Simulation summary

formula  space group  system  method  remark  isotropic hf interaction constant a of ⁶⁹Ga [MHz]  axial hyperfine coupling constant b of ⁶⁹Ga (with A∥ = a + 2b) [MHz]
wurtzite GaN  P63mc  Pt on Ga's site, charge -1, spin 1, about C3v symmetry, nucleus: Ga with 4 N at 1.93 to 1.95 Å, 6.38 Å from the atom with the most spin, mean of 6 alike  r2SCAN on HSE06 geometries  the isotropic part lacks core polarization; in a test radical the isotropic part was over 25% off the all-electron value  4.12  0.31